DFT results

r2SCAN+rVV10 gives tetragonal Mg₂Hg₈SeS₉ (space group P4̄) a shear elastic modulus of 14 GPa and an E of 40 GPa.